{"compound": "orthorhombic AgMg2InS4", "space_group": "Pmn21, #31", "method": "HSE06", "calculated smallest direct gap [eV]": 2.87, "calculated energy gap including spin-orbit interaction [eV]": 2.87}
{"compound": "Mg4MnTaN6", "space_group": "Cm", "system": "(100) surface", "method": "r2SCAN", "remark": "may be polar", "specific surface energy [J/m^2]": 1.6}
{"compound": "Zr2Re7N14", "space_group": "C2221", "method": "PBEsol", "modulus of rigidity (G) [GPa]": 136, "Young's modulus (Y) [GPa]": 339}
{"compound": "CuGaO2", "space_group": "Pna21", "method": "r2SCAN", "electronic contribution to the dielectric constant from r2SCAN": 5.69}
{"compound": "tetragonal Y2RuPd", "space_group": "P4/mmm, #123", "method": "r2SCAN", "bulk modulus K [GPa]": 107}
{"compound": "hexagonal BaThP2", "space_group": "P63/mmc, #194", "method": "r2SCAN", "enthalpy of formation [eV atom⁻¹]": -1.6}
{"compound": "tetragonal BeSi2CN2", "space_group": "I-4m2, #119", "method": "HSE06", "magnetic moment per atom [μB per atom]": 0.0}
{"compound": "orthorhombic Ni3Rh2", "space_group": "Immm, #71", "system": "(013)-oriented surface", "method": "r2SCAN", "specific surface energy [J/m^2]": 2.2}
{"compound": "trigonal Sc2TiC2", "space_group": "P-3m1, #164", "system": "(0001)-oriented surface", "method": "r2SCAN", "E_vac − EF [eV]": 3.8}
{"compound": "monoclinic Mg8WO4(SO4)7", "space_group": "Cm, #8", "method": "r2SCAN0", "enthalpy of formation [eV atom⁻¹]": -2.2}
{"compound": "hexagonal ScTi36Si17N18", "space_group": "P-6m2, #187", "method": "r2SCAN", "E_hull (compound itself excluded from the hull) [meV atom⁻¹]": 88}
{"compound": "hexagonal GaHf3N2", "space_group": "P63/mmc, #194", "system": "(10-11)-oriented surface", "method": "r2SCAN", "specific surface energy [J/m^2]": 1.9}